- polar Pca2_1 Hf₀.₅Zr₀.₅O₂(001) slab between the O faces of two RuO₂(100) electrodes shorted together, 8 cation planes thick, ordered alloy, rutile RuO2 strained to fit the film, abrupt single-domain model, polarization counted from cubic fluorite, with 1/2 O added and 1/2 H added for each outermost cation at its top interface: RPBE on r²SCAN+rVV10 geometries (remark: not checked against measurements; an energy is sensitive to spin) energy difference between polarization states (up minus down) -0.63 J/m2